Simulation summary

Compound; Space group; System; Theory; Magnetization M [Bohr magnetons per atom]
Pd2MnNiO4; C2/m; -; PBE; 0.55
AsMn2SbO6; R3m; biaxially strained by -3% in the (0001) plane; PBE; 0.80
LiFeHf2O6; Pmm2; at p = 8 GPa; LAK; 0.50
K3MgMn2F9; P4/mmm; -; PBE+U; 0.00
IrCo; R-3m; -; PBEsol; 0.00
Ti3CrMo2N6; P-6; -; PBE; 0.04
MnFeF4; Cmmm; -; HSE06; 0.17
VWSe4; -; sheet; PBEsol; 0.10